First-principles data

formula & space group & functional & magnetization M [μB per atom] \\
\hline
orthorhombic yttrium orthoferrite & - & r2SCAN+U & 0.0 \\
molybdenum oxide (Mo9O26) & P2/c & r2SCAN+U & 0.0 \\